Calculated properties

- BiLaZn₂O₆ (space group R-3): GGA-PBEsol theoretical density 6.734 g/cm3, average nearest-neighbor distance 2.049 Å, a-axis length 5.421 Å, c-axis length 16.70 Å, mean distance d_avg of the 6 nearest atoms from the Zn site 2.183 Å
- Sc5HfAg4 (space group P4/mmm): r²SCAN theoretical density 6.739 g/cm3, average nearest-neighbor distance 2.973 Å, a-axis length 3.345 Å, c-axis length 18.38 Å, mean distance d_avg of the 8 nearest atoms from the Ag site 2.953 Å